DFT results

Crystal, Space group, Functional, Volume [Å³ per atom]
Cd2HgBe2Se5 (cadmium mercury beryllium selenide), "R3m, rhombohedral", SevenNet-0+D3(BJ) (machine-learned potential), 24